Formula & Symmetry & Case & Theory & Remark & Result \\
\hline
SnGe$_{2}$Te$_{3}$ & Cm, #8 & (010) face, 8.6 Å film & DFT-PBE & - & ionization potential 4.71 eV \\
ZnTlGaO4 & R3m & - & PBE+D3(BJ) & doubtful: it includes the strain energy of another functional's geometry & formation energy -1.28 eV/atom \\